{"formula": "S at the fcc Cu Σ13 (510)[001] symmetric tilt boundary", "case": "0.98 nm² per solute atom", "xc": "GGA-PBEsol", "remark": "the same calculation in r2SCAN missed its lab check", "solute segregation energy to the lowest-energy site from a substitutional site in bulk Cu (negative if bound) [eV]": -0.98}
{"formula": "sulfur at the coincidence-lattice interface of copper (111) with the tantalum-terminated (0001) face of WC-type TaN", "case": "0.66 nm² of interface per solute atom, surface cell ratio 4:3, relative rotation 30°, residual TaN strain -0.6% / -0.6%", "xc": "GGA-PBEsol", "remark": "not checked against measurements; an idealized interface, with no sites tried inside the TaN", "solute segregation energy to the lowest-energy site from a substitutional site in bulk Cu (negative if bound) [eV]": -0.90}